Simulation summary

Compound  Symmetry  System  Method  V/N [Å³ per atom]
Ga3 O4  Fd-3m  [001] axis strained uniaxially by +1.6%  MACE-MPA-0 (machine-learned potential)  11.4